Simulation summary

Calculations on a Ga dangling bond (backed by two As and one O) with added OH near the interface of Al2O3 on cation-terminated In0.5Ga0.5As(001) (0.4 Å inside In0.5Ga0.5As from interface 1, the cation-terminated top In0.5Ga0.5As (001) surface capped by Al2O3) with HISS (remark: one site in one model; the site was built around H, so may be tight; a lower structure may be missing; not checked against measurements) yield a passivation reaction energy (negative if exothermic) exchanging atoms with O2 molecules and H2 molecules (Fermi level at mid-gap of In0.5Ga0.5As) of -3.34 eV and a passivation reaction energy (negative if exothermic) from H2O, releasing 1/2 H2 (Fermi level at mid-gap of In0.5Ga0.5As) of -0.58 eV.
With PBE0-D3(BJ)//ωB97X-D3(BJ), we obtain for the gas-phase silylation CuCl + SiH4 → Cu(SiH3) + HCl (remark: not checked against measurements) a ΔH_rxn at 298 K of 52.9 kJ mol⁻¹.